Q: What does HSE06 on r²SCAN geometries give for tetragonal SnO2 (P42/mnm) with 6.25% of the Sn atoms replaced by Mo (1.7×10²¹ cm⁻³) (periodic array of neutral dopants, at the undoped r2SCAN lattice, no spin-orbit coupling) (remark: not checked against measurements)?
A: The mean energy of the second-lowest minority-spin Mo d level in the conduction band (above the valence band edge) is 5.66 eV, the bottom of the second-lowest minority-spin Mo d level in the conduction band (above the valence band edge) is 5.56 eV, the top of the second-lowest minority-spin Mo d level in the conduction band (above the valence band edge) is 5.84 eV, the filling of the second-lowest minority-spin Mo d level in the conduction band is 0.0 % and the share on Mo of the second-lowest minority-spin Mo d level in the conduction band is 61 %.